Within r²SCAN ΔSCF on r²SCAN+rVV10 geometries, an O atom (in ClMoO2; bonded to Mo, and to Ta of the surface; one of 2 alike) of the adsorbed product of the step MoO2Cl2 → MoO2Cl* + Cl* on bare cubic TaN(100), distorted (coverage 0.65 per nm²) (remark: not checked against measurements; the thin slab distorts; the surface is metastable, as it has a lower form; the program warned about the relaxation's electronic state; the slab is probably too thin, so it may be 0.4 eV off; the product may have lower forms) is found to have an O 1s BE shift (after adding the work function of the surface without adsorbates, reference: O attached to Mo in MoO2Cl2 vapor) of -5.08 eV, an O 1s BE shift, initial-state part (adsorbate-free surface WF added, reference: O bonded to Mo in gas-phase MoO2Cl2) of -2.42 eV and an electronic relaxation part of the work-function-corrected oxygen 1s XPS shift vs. O attached to Mo in MoO2Cl2 vapour (Φ of the adsorbate-free surface added) of -2.66 eV.

Within HSE06 ΔSCF on r²SCAN geometries, an O atom (of a hydroxyl; neighbours In at 2.12 Å (which has 4 O), In at 2.32 Å (5 O), In at 2.60 Å (6 O); H at 0.973 Å; 0.97 Å from the defect) at interstitial H (charge +1; as a hydroxyl; nearest metals In at 2.5 Å, In at 2.7 Å, In at 2.8 Å, Zn at 2.9 Å and Zn at 3.1 Å) in amorphous oxide with a metal composition of In:Ga:Zn = 2:1:3 (remark: a learned potential made the glass; without the cell's charged background, about 0.2 eV higher per unit of positive charge) is found to have a ΔBE(O 1s) relative to the O mean in the defect-free film of 1.97 eV.

Within r²SCAN ΔSCF on HSE06 geometries, an O atom (bonded to 4 Hf at 2.06 to 2.50 Å; 2.6 Å from the defect's centre; 4.3 Å into the amorphous HfO2 from the interface) at an O vacancy (charge 0; 5.1 Å into the amorphous HfO2 from the interface) in a stack of HfO2 on Al2O3 (both amorphous) (remark: atoms' shifts narrowly missed their lab check; one small model of the interface) is found to have an O 1s CLS vs. mean BE inside defect-free a-HfO2 of -0.08 eV.

Within r²SCAN ΔSCF on r²SCAN+rVV10 geometries, an O atom (bonded to C, and to Hf of the surface) of intact adsorbed acetylacetone (enol) on hydroxylated monoclinic HfO2(001), with 7.6 bridging OH per nm² (coverage 0.95 per nm²) (remark: not checked against measurements; at best metastable, as a reacted form is lower) is found to have a core-level shift (CLS) of O 1s with respect to O bound to C in the free acetylacetone molecule of -0.27 eV, an initial-state part of the O 1s shift (relative to O bonded to C in gaseous Hacac) of 1.08 eV and a final-state (screening) contribution to the O 1s core-level binding-energy shift relative to O bonded to C in gaseous Hacac of -1.35 eV.

An O atom (in O2; bonded to O, and to Pt of the surface) of reacted O3 (split into O2 (on Pt) and O (on Pt)) on bare Pt(111) (coverage 0.94 per nm²) was studied in r²SCAN ΔSCF on r²SCAN+rVV10 geometries (remark: not checked against measurements; other products may be lower), where its O 1s XPS BE shift (ref. O bonded to O in O3 gas, adsorbate-free surface WF added) equals -5.40 eV, its O 1s XPS shift, initial-state part (ref. O bonded to O in O3 gas, Φ of adsorbate-free surface added) equals -0.39 eV and its final-state term of the O 1s CLS (ref. O bound to O in gas-phase O3, adsorbate-free surface WF added) equals -5.01 eV.

An O atom (neighbours Ga at 1.87 Å (which has 4 O), Ga at 1.98 Å (4 O), Ga at 1.99 Å (4 O), In at 2.28 Å (6 O); H at 2.28 Å; 2.28 Å from the defect) at an O vacancy holding two H (charge 0; as two H on metals; the missing O was bonded to 3 Ga; nearest metals Ga at 2.0 Å, Ga at 2.1 Å, Ga at 2.5 Å, Ga at 3.4 Å and In at 3.5 Å) in amorphous oxide of In and Ga in the atomic ratio 1:5 was studied in LAK ΔSCF on r²SCAN geometries (remark: not checked against measurements; a learned potential made the glass), where its ΔBE(O 1s) relative to the O mean in the defect-free film equals 0.33 eV.

A hydroxyl's O at an O vacancy holding two H (charge +2) in amorphous In-Ga oxide (In:Ga = 1:2) was studied in HSE06 ΔSCF on r²SCAN geometries (remark: a learned potential made the glass; without the cell's charged background, about 0.2 eV higher per unit of positive charge; some sites aren't minima in HSE06; some sites include a lasting rearrangement of the glass), where its O 1s BE shift vs. the defect-free film's O mean (average of 8 sites) equals 1.26 eV, its lowest O 1s core-level shift among 8 sites, relative to the mean O 1s binding energy of the defect-free film equals 0.67 eV and its O 1s core-level binding energy shift relative to the O average in the defect-free film (maximum over 8 sites) equals 1.97 eV.

An O atom (in a molecule with no bond to the surface; bonded to C and Ni; one of 4 alike) of intact adsorbed Ni(acac)2 on α-cristobalite SiO2(101) slab with single (Q3) silanols at a coverage of 4.9 nm⁻² (surface coverage 0.61 nm⁻²) was studied in PBEsol ΔSCF on r²SCAN+rVV10 geometries (remark: not checked against measurements), where its core-level O 1s binding-energy shift (relative to O bonded to C and Ni in gaseous Ni(acac)2) equals 0.82 eV.